[HISS + one-dimensional multiphonon theory with HSE06 coupling] monoclinic HfO2, tin–lithium complex (Sn_Hf–Li_i), N↑ − N↓ equivalent to 1 μB at q = 0 and 0 μB at q = -1, higher-lying local minimum at q = 0 (remark: one charge is never the lowest (negative U); such values missed their lab check badly, and real capture can be far faster): σ_n (direct multiphonon, 300 K, q = 0) = 3e-15 cm²